Computed values

compound, symmetry, system, functional, remark, result, lab value
Cu3Pd2Co2, "Imm2, No. 44", "+2% uniaxial strain along [100], other dimensions held", HSEsol, -, total magnetic moment per atom 0.71 Bohr magnetons per atom, -
AlAu6Ru, "P4/mmm, No. 123", -, TASK, -, calculated bandgap energy 0.00 eV, -
Mo2V12SiGe, "Fm-3, No. 202", -, r2SCAN, -, calculated bandgap energy 0.00 eV, -
MoTi2Ge2Si4, "C222, No. 21", -, AM05, -, average DOS within approximately ±0.2 eV of the Fermi level 0.301 states/eV per atom, -
Zn2Mn2N, "P4/mmm, No. 123", on the lattice of Mn2Cu2N, PBEsol, -, total magnetic moment per atom 1.00 Bohr magnetons per atom, -
Bi3O4At, "P4/mmm, No. 123", -, MGGAC, -, orientationally averaged effective hole mass (harmonic average) 0.569 m_e; median optical excitation energy 5.795 eV, -
SC16 GaAs, -, +1% uniaxial strain along [110], HISS, -, calculated min. direct gap 0.292 eV; total energy per atom referenced to zero strain 0.982 meV per atom; axial stress under uniaxial loading (tensile positive) 1.460 GPa, unstrained GaAs (F-43m): band gap = 1.43 eV (bulk)
Sn2TiLiO6, "I4/m, No. 87", -, r2SCAN, -, D_calc 5.720 g/cm^3; mean nearest-neighbor separation 1.949 Å; cell parameter a 5.619 Å; lattice parameter c 7.138 Å; mean bond length between the Sn site and its 4 nearest neighbours 2.174 Å, -
AuTa4, "Fmmm, No. 69", -, EAM (force field), doubtful: it relaxed to a cell whose proportions differ from the given one's by over 8%, bulk modulus B 168 GPa, -
AgSc2, "I4/mmm, No. 139", -, r2SCAN, -, average DOS within approximately ±0.2 eV of the Fermi level 1.708 states/eV per atom; ⟨vF⟩ 2.232 10⁵ m/s, -
ZnCuRhMg, "Pmmm, No. 47", -, RPA@r2SCAN, -, formation enthalpy -0.34 eV per atom, -
Ir, -, -3% biaxial strain in the (110) plane, optB88-vdW, -, average DOS within approximately ±0.2 eV of the Fermi level 0.943 states/eV per atom; ⟨vF⟩ 7.691 10⁵ m/s; total energy per atom referenced to zero strain 60.78 meV per atom; ⟨σ∥⟩ (tension positive) -23.00 GPa, -
Cs2TaSBr5, I4mm, -, CAM-B3LYP, -, calculated min. direct gap 5.983 eV, -
Sc3AsSeS, "Imm2, No. 44", -1.5% biaxial strain in the (001) plane, r2SCAN, -, V/N 19.2 Å³/atom, -
WOs2Ga, P4/mmm, -, r2SCAN, -, V/N 14.4 Å³/atom, -
MoNb6, "R-3, No. 148", -, r2SCAN, -, D_calc 8.813 g/cm^3; mean nearest-neighbor separation 2.791 Å; cell parameter a 12.18 Å; lattice parameter c 2.873 Å; mean bond length between the Mo site and its 8 nearest neighbours 2.811 Å, -
Ga3Al2N3As2, "C2, No. 5", +1.5% biaxial strain in the (001) plane, HSE06, -, longest Ga bond length in the first coordination shell 2.026 Å; εzz (z normal to the (001) plane) -1.178 %, -
CdTe, "Pnma, No. 62", on the lattice of HgTe, rev-vdW-DF2, -, mean nearest-neighbor separation 2.803 Å; mean bond length between the Cd site and its 3 nearest neighbours 2.812 Å, -
Co6PdNi, Pmm2, -, r2SCAN-L, -, V/N 11.3 Å³/atom, -
Zn2CuPdEu4, "P-6m2, No. 187", -, r2SCAN+D3(BJ), -, θD from elastic constants 142.4 K, -
NiCs2BrCl5, "I4mm, No. 107", +1.2% biaxial strain in the (001) plane, r2SCAN, doubtful, effective mass of electrons 1.10 m_e, -
Fe2PtAlC, P4/mmm, -, r2SCAN, -, total magnetic moment per atom 0.89 Bohr magnetons per atom, -
MnK2Cl4Br2, "I4/mmm, No. 139", +2.4% uniaxial strain along [001], DD-r2SCANH, -, total magnetic moment per atom 0.33 Bohr magnetons per atom, -
Ba4CuAuSb2, P4/mmm, -, PET-OMat-S (machine-learned potential), without LO-TO splitting, top zone-centre optical mode 105 cm^-1, -
scheelite ZrGeO4, -, -, HSE06, -, effective mass of electrons 0.98 m_e, -
Fr2AsOF5, "I4mm, No. 107", at 4.5 GPa, B3LYP, -, calculated min. direct gap 5.494 eV, -
Pd3CaB, "Pm-3m, No. 221", -, PET-OMat-S (machine-learned potential), -, formation enthalpy -0.55 eV per atom, -
hexagonal WC, "P-6m2, No. 187", +0.75% biaxial strain in the (11-20) plane, r2SCAN, -, average DOS within approximately ±0.2 eV of the Fermi level 0.128 states/eV per atom; total energy per atom referenced to zero strain 3.282 meV per atom; ⟨σ∥⟩ (tension positive) 6.763 GPa, -
Hg2Cd5S6Se, "R3m, No. 160", -, PET-OMat-S+D3(BJ) (machine-learned potential), -, elastic constant C44 14.09 GPa; Hill-averaged Poisson ratio 0.370; longitudinal sound speed in the polycrystalline material 3.717 km/s; transverse elastic wave velocity in the polycrystal 1.690 km/s; θD from elastic constants 191.8 K, -
CrAl, Cmcm, -, r2SCAN, -, average DOS within approximately ±0.2 eV of the Fermi level 0.695 states/eV per atom; ⟨vF⟩ 3.413 10⁵ m/s; spin polarisation near the Fermi level -20.76 %; max. atomic spin moment ms 2.639 μ_B, -
Ti7Ag, "Fm-3m, No. 225", -, r2SCAN, "doubtful: the average over energy may be far from the value at the Fermi level itself, and can even change the other way", average DOS within approximately ±0.2 eV of the Fermi level 1.788 states/eV per atom, -
Ag5Te2Cl, "C2/m, No. 12", -, PBEsol, doubtful: it relaxed to a cell whose proportions differ from the given one's by over 8%, calculated min. direct gap 0.738 eV, -